1. monoclinic W<sub>2</sub>SiGe (P2/m, No. 10): DFT-r2SCAN theoretical band-gap energy 0.00 eV
2. 2H-SnS<sub>2</sub> (P-3m1, No. 164), applied [1-100]–[0001] shear of +0.75%: RS-DDH theoretical band-gap energy 2.31 eV; vs lab value: unstrained SnS2 (hexagonal, P-3m1): band gap = 2.3 eV
3. monoclinic MgPb<sub>2</sub>SnSe<sub>4</sub> (C2/m, No. 12): HISS+SOC theoretical band-gap energy 0.53 eV
4. HgZn3Se2Te2 (R3m): DFT-PBEsol theoretical band-gap energy 0.00 eV
5. Ga4BAs3Sb2 (R3m), on the lattice of Al4BAs3Sb2: BLYP theoretical band-gap energy 0.00 eV
6. orthorhombic Cu<sub>2</sub>GeSSe<sub>2</sub> (Cmc2<sub>1</sub>, No. 36): evGW0@r²SCAN theoretical band-gap energy 0.55 eV
7. tetragonal Mo<sub>4</sub>CoP (I422, No. 97): DFT-HSE06 theoretical band-gap energy 0.00 eV
8. monoclinic PbB<sub>2</sub>Se<sub>2</sub>S<sub>2</sub> (C2, No. 5): WC theoretical band-gap energy 2.07 eV
9. cubic Sc<sub>6</sub>SiGeC<sub>2</sub> (Fm-3m, No. 225): HSE03 theoretical band-gap energy 0.00 eV
10. trigonal CsGaNH (P3m1, No. 156): DFT-HSE06 theoretical band-gap energy 2.04 eV
11. orthorhombic Sr<sub>2</sub>Ag<sub>2</sub>AsPO<sub>8</sub> (Amm2, No. 38), uniaxial strain ∥ [010]: -1%: LAK theoretical band-gap energy 2.26 eV
12. tetragonal Sr<sub>2</sub>Se<sub>3</sub> (I4<sub>1</sub>md, No. 109): DFT-HSE06 theoretical band-gap energy 1.27 eV
13. Ba2HFI2 (P-4m2), +0.8% [110] uniaxial strain: DFT-PBEsol theoretical band-gap energy 3.44 eV
14. trigonal NbWS<sub>3</sub>Te (P3m1, No. 156): HSE06+D3(BJ) theoretical band-gap energy 0.00 eV
15. monoclinic MgCdZn<sub>3</sub>SSe<sub>4</sub> (Cm, No. 8): CAM-B3LYP theoretical band-gap energy 5.01 eV
16. CdZnTe2 (Pmc21): DFT-HSE06 theoretical band-gap energy 1.82 eV
17. Zn2Cd4SeTe5 (P3m1), +1.5% biaxial strain in the (0001) plane: DFT-HSE06 theoretical band-gap energy 1.37 eV
18. cubic Hf<sub>2</sub>RuCu (Fm-3m, No. 225): AM05 theoretical band-gap energy 0.00 eV
19. rhombohedral SrMgCu<sub>2</sub> (R3m, No. 160), at the lattice parameters of SrMgZn<sub>2</sub>: HSEsol theoretical band-gap energy 0.00 eV
20. tetragonal KCd<sub>2</sub>InSe<sub>4</sub> (I-42m, No. 121): evGW0@r²SCAN theoretical band-gap energy 1.74 eV
21. rhombohedral MgHg<sub>3</sub>ZnS<sub>5</sub> (R3m, No. 160): DFT-HSE06 theoretical band-gap energy 1.08 eV
22. rhombohedral Pb<sub>3</sub>CdS<sub>2</sub>Se<sub>2</sub> (R3m, No. 160): r²SCAN+SOC theoretical band-gap energy 0.49 eV
23. tetragonal ScPd<sub>2</sub>Zn<sub>3</sub> (P4mm, No. 99): DFT-HSE06 theoretical band-gap energy 0.00 eV
24. Lu2AuZn (Pm), on the lattice of Y2AuZn: DFT-HSE06 theoretical band-gap energy 0.00 eV